Calculated properties

We ran PBEsol on ordered Sc0.5Al0.5N (P3m1, No. 156) (-0.8% (0001) biaxial strain) and found that its calculated band gap is 2.98 eV.

When Al4 At4 Se1 Te3 (P1, No. 1) (at 2 GPa) is calculated with HSE06+D3, the calculated band gap is 1.86 eV.

We ran MN15 on Cd3 Hg1 S2 Se2 (R3m, No. 160) and found that its calculated band gap is 2.28 eV.

When Lu1 Nb1 O1 S3 (C2, No. 5) is calculated with DD-RSH-CAM, the calculated band gap is 1.71 eV.

We ran HSE06 on Mo4Cu (I4/m) and found that its calculated band gap is 0.00 eV.

When Na2 Se4 Sn1 Zr1 (P2/m, No. 10) is calculated with mBJ, the calculated band gap is 0.00 eV.

We ran LDA on Ni4 Rh1 Ta1 (F-43m, No. 216) (-0.75% (001) biaxial strain) and found that its calculated band gap is 0.00 eV.

When O2 Te1 Y2 (I4/mmm, No. 139) (-0.8% (110) biaxial strain) is calculated with LDA, the calculated band gap is 1.01 eV.